Computed values

At the HSE06 level, Au4 Ga1 La2 Sn1 Zn2 (space group C222, no. 21) shows an electronic density of states near the Fermi level (within about 0.4 eV) of 0.468 states/eV per atom and a formation energy referenced to the I4̄m2 phases of LaAu₂ZnGa and LaAu₂ZnSn of -1.036 meV atom⁻¹.